InGaZnO4 quenched into the amorphous state at 3 K ps⁻¹, O atom (bonded to 1 In, 1 Ga and 2 Zn; 2.90 Å from the defect) at an O vacancy holding two H (charge 0; as two H on metals; the missing O was bonded to 2 In, 1 Ga and 1 Zn; nearest metals Ga at 1.7 Å, Zn at 2.0 Å, In at 2.2 Å, In at 2.6 Å and Zn at 3.3 Å)
functional: HSE06 on r2SCAN geometries
remark: such values missed their lab check; a learned potential made the glass
C_Q (e²qQ/h) of ¹⁷O: 2.33 MHz